Calculated properties

PBEsol predicts that intermetallic Sc2In(10-10) surface (P63/mmc, #194) (8.6 Å thick layer) has a surface energy per unit area of 1.4 J/m2. PBEsol gives WGeSi(100) surface (I4mm, #107) (8.1 Å thick layer) a surface energy per unit area of 2.6 J/m2. PBEsol gives intermetallic CuAl3(10-10) surface (P-3m1, #164) (7.2 Å thick layer) a surface energy per unit area of 0.8 J/m2. LDA gives the (100) surface of Fe3Co (Pmma) (4.0 Å film) (remark: doubtful: it includes the strain energy of another functional's geometry) a surface energy per unit area of 3.2 J/m2. PBE gives the (0001) surface of In2S3 (R-3c) (8.8 Å film) (remark: doubtful: it includes the strain energy of another functional's geometry) a surface energy per unit area of 0.1 J/m2. PET-OMat-S (machine-learned potential) predicts that the (11-20) surface of NaNbO3 (R3c) (8.1 Å film) has a surface energy per unit area of 0.8 J/m2. PET-OMat-S (machine-learned potential) gives Ti5Te2Se2(110) surface (C2/m, #12) (6.7 Å thick layer) a surface energy per unit area of 1.1 J/m2. PET-MAD-S 1.6+D3(BJ) (machine-learned potential) predicts that ordered Cd0.2Hg0.8Te(11-20) surface (R3m, #160) (9.2 Å thick layer) has a surface energy per unit area of 0.3 J/m2.